DFT results

Within DD-r2SCAN, Ga on the N site in GaN (net spin 1 μB at charge -1 and 0 μB at charge -2) is found to have a charge-state transition level (-2/-1) referenced to the VBM of 3.41 eV and a charge-state transition level (-2/-1) under the CBM of 0.28 eV.

Within scalar-relativistic MP2, a neutral Ar atom interacting with a neutral Ge atom in vacuum (lowest electronic state found, relative to the separate atoms) (remark: not checked against measurements) is found to have an interatomic potential energy U(r) at r = 0.9 Å of 148.5 eV, an interatomic potential energy U(r) at r = 1 Å of 100.1 eV, an interatomic potential energy U(r) at r = 1.1 Å of 67.53 eV, an interatomic potential energy U(r) at r = 1.2 Å of 45.32 eV, an interatomic potential energy U(r) at r = 1.3 Å of 30.34 eV and an interatomic potential energy U(r) at r = 1.4 Å of 20.35 eV.